First-principles data

[harmonic transition-state theory on rev-vdW-DF2] surface reaction HCN_ads → CN_ads + H_ads on NiSi(010) terminated by both Ni and Si atoms (axis convention b < a < c) (remark: this method missed its lab check on barriers; the surface itself rearranges): log10 of the forward rate constant in s⁻¹ (200 °C) = 2.0, log10 of the forward rate constant in s⁻¹ (300 °C) = 4.0, log10 of the forward rate constant in s⁻¹ (400 °C) = 5.4, log10 of the backward rate constant in s⁻¹ (300 °C, per site at unit coverages) = 4.6, log10 of the reaction probability per collision from the gas (300 °C) = 0.0